Calculated properties

| crystal | space group | theory | calculated band gap, with any spin-orbit shift, less the depth of the self-trapped hole's level [eV] |
|---|---|---|---|
| NaAg2Y3F12 | P3 | derived from HSE06, and from the study of self-trapping (r²SCAN, with the carrier's self-interaction removed), with any spin-orbit correction | 1.74 |